Computed values

C14 Laves phase ScTc2 in P63/mmc, (10-10) surface, 13.5 Å film | r²SCAN | density of states N(E) averaged over approximately E_F ± 0.2 eV: 0.902 states/eV per atom
SnGe in P21, neutral Sn vacancy (site 3 of 3), 24-atom cell | HSE | calculated occupied-unoccupied gap: 0.000 eV